Calculated properties

Task: estimate the r2SCAN+rVV10 result for orthorhombic Cs₂CuS₄V (Fddd).
Answer: density 3.69 g/cm³, energy above competing phases -23 meV/atom and cohesive energy 4.12 eV/atom

Task: estimate the r2SCAN+rVV10 result for orthorhombic CdO₃Zr (Pnma).
Answer: density 6.67 g/cm³, energy above competing phases 43 meV/atom and cohesive energy 5.93 eV/atom

Q: What does r2SCAN+rVV10 give for cubic PtSbTe (P2₁3)?
A: The density is 10.40 g/cm³, the energy above competing phases is 48 meV/atom, the cohesive energy is 4.24 eV/atom and the states at Fermi level is 0.43 per eV per atom.

Experiment gives Mg2GeO4 (Pnma) a density of 4.029 g/cm³ (olivine, single crystal, 298 K).
Task: estimate the r2SCAN+rVV10 result for Mg2GeO4 (Pnma).
Answer: density 4.08 g/cm³, energy above competing phases 26 meV/atom and cohesive energy 5.33 eV/atom

Task: estimate the r2SCAN+rVV10 result for rhombohedral I₂SeSn₂ (R3̄m).
Answer: density 5.47 g/cm³, energy above competing phases 29 meV/atom and cohesive energy 2.98 eV/atom

Q: What does r2SCAN+rVV10 give for trigonal BaBiTl (P3m1)?
A: The density is 8.14 g/cm³, the energy above competing phases is -21 meV/atom and the cohesive energy is 3.13 eV/atom.

Q: What does r2SCAN give for tetragonal CuOTl (I4̄m2)?
A: The density is 8.28 g/cm³, the energy above competing phases is 16 meV/atom and the cohesive energy is 3.52 eV/atom.

In the lab, GeLi2O3 (orthorhombic, Cmc21) shows a density of 3.53 g/cm³.
Q: What does r2SCAN give for hexagonal GeLi₂O₃ (P6₁)?
A: The density is 3.56 g/cm³ and the cohesive energy is 4.71 eV/atom.

Task: estimate the r2SCAN+rVV10 result for trigonal CaS₃Zr₂ (P3̄m1).
Answer: density 4.57 g/cm³, energy above competing phases 195 meV/atom, cohesive energy 5.80 eV/atom and states at Fermi level 0.35 per eV per atom

Task: estimate the r2SCAN result for hexagonal NaPSr (P6̄2m).
Answer: density 3.09 g/cm³, energy above competing phases -81 meV/atom and cohesive energy 3.07 eV/atom

When SeSn (Pnma) is measured, the density is 6.13 g/cm³.
Q: What does HSE06+D3 give for hexagonal SeSn (P6₃mc)?
A: The density is 6.02 g/cm³ and the energy above competing phases is 102 meV/atom.

Task: estimate the r2SCAN result for cubic LiZn₂ (Fd3̄m).
Answer: density 4.97 g/cm³, energy above competing phases 16 meV/atom, cohesive energy 1.69 eV/atom and states at Fermi level 0.27 per eV per atom

Task: estimate the r2SCAN result for monoclinic AgNa₂O₄Ta (P2/c).
Answer: density 6.53 g/cm³ and cohesive energy 5.15 eV/atom

Task: estimate the r2SCAN result for cubic Ir₂LiSb (Fm3̄m).
Answer: density 14.61 g/cm³, energy above competing phases 97 meV/atom, cohesive energy 4.86 eV/atom and states at Fermi level 0.48 per eV per atom

Q: What does PBE give for orthorhombic InLiMg₂ (Pmmn)?
A: The density is 3.33 g/cm³, the energy above competing phases is -7 meV/atom, the cohesive energy is 1.90 eV/atom and the states at Fermi level is 0.25 per eV per atom.

As measured, Cu3N (Pm-3m) has a density of 5.84 g/cm³ (D0_9).
Q: What does r2SCAN give for anti-ReO3 Cu₃N?
A: The density is 6.26 g/cm³, the energy above competing phases is 242 meV/atom and the cohesive energy is 3.88 eV/atom.